Simulation summary

We ran PBEsol on the point defect Ge_Al (14-fold site) in iron aluminum silicide Fe4Al3Si [P4/mmm] (1 of 12 replaced) and found that its substitution energy E_sub is 0.25 eV.
When intermetallic Ir3Co4Ag [P2/m] is calculated with PBEsol, the N(E) within ~0.4 eV of EF is 1.241 states/eV per atom, the spin polarisation of the electronic states near the Fermi level is -31.46 % and the max. atomic spin moment ms is 1.842 μB.
When the (10-11) surface of Rh4NiSi2 [R-3m] (10.3 Å film) is calculated with vdW-DF-C09, the magnetic moment is 0.13 μB/atom.
When NdB3O6 [C2/c] is calculated with BEEF-vdW (remark: doubtful: it includes the strain energy of another functional's geometry), the E_f is -2.74 eV atom⁻¹.
When the neutral point defect Vac_In in indium nickel antimonide InNiSb [F-43m] (24-site supercell, all Δμ = 0 relative to the elemental phases) is calculated with HSE06 (remark: doubtful: it includes the strain energy of another functional's geometry), the E_f is 0.79 eV.
When the neutral point defect Li_Al (site 1 of 2) in LiHAlPO5 [P-1] (36-site supercell, all Δμ = 0 relative to the elemental phases) is calculated with r2SCAN+rVV10, the E_f is 8.51 eV.
When the silver gold oxide AgAu5O4 [C2/m] is calculated with r²SCAN, the N(E) within ~0.4 eV of EF is 0.391 states/eV per atom and the ΔH_mix relative to Ag3O2 (R-3m) and Au3O2 (R-3m) is -20.68 meV atom⁻¹.
We ran r2SCAN+D3(BJ) on Pd5AuCu4 [Amm2] and found that its V/N is 13.5 Å^3/atom.
We ran r2SCAN+D3(BJ) on a 2D slab of nickel tantalum selenide NiTa2Se6 [C2/m] (number of layers: 2) and found that its calculated bandgap is 0.00 eV.
When a neutral C vacancy in Sc4GeCBi [P21/m] (28-atom cell) is calculated with r²SCAN, the average outward displacement of the defect's nearest neighbors is 0.059 Å and the largest atomic shift in the host crystal is 0.265 Å.
We ran SOGGA on the neutral point defect Vac_Pt (site 3 of 7) in Pt7PdGe2Si6 [Pm] (32-site supercell, all Δμ = 0 relative to the elemental phases) (remark: doubtful: it includes the strain energy of another functional's geometry) and found that its E_f is 1.75 eV.
We ran PBEsol on Si2GeC3 [Cm] and found that its V/N is 10.8 Å^3/atom.
When the point defect Ca_Y in YP5 (yttrium pentaphosphide) [P2_1/m] (1 of 6 replaced) is calculated with HSE06, the calculated largest eigenvalue gap in the neighborhood of the Fermi level is 0.483 eV and the calculated highest occupied to lowest unoccupied eigenvalue gap is 0.000 eV.
When the calcium lead molybdenum oxide CaPbMoO5 [Imm2] is calculated with r2SCAN+rVV10, the onset energy of strong light absorption (abs. coeff. 10/μm) is 2.980 eV, the spectral reflectance at 589 nm is 15.52 %, the 589 nm refractive index is 2.300, the extinction coefficient κ (λ = 589 nm) is 0.000, the 193 nm refractive index is 2.024 and the extinction coefficient κ (λ = 193 nm) is 0.924.
When a neutral H interstitial in TaPtSSe3 [P3m1] (24-atom cell, from the pure elements) is calculated with r2SCAN+rVV10, the E_f is 0.28 eV.
When Pt3RhAl4 [Im-3m] is calculated with HSE06, the calculated bandgap is 0.00 eV.